Simulation summary

Formula; Case; Method; Remark; Initial-state In 1s binding-energy shift (relative to its element's mean in the defect-free film) [eV]; Initial-state In 1s binding-energy shift (relative to the same atom without the defect) [eV]
InGaZnO4 in the amorphous phase; "In atom (bonded to 5 O; to 6 O without the defect; 2.15 Å from the defect) at an O vacancy (charge +2; the missing O was bonded to 3 In and 1 Ga; nearest metals In at 2.2 Å, Ga at 2.4 Å, In at 2.4 Å, In at 2.6 Å and Ga at 3.4 Å)"; DFT-r2SCAN; "not checked against measurements; a learned potential made the glass; without the cell's charged background, about 0.2 eV higher per unit of positive charge; with the core hole its sign may differ"; 0.27; 0.39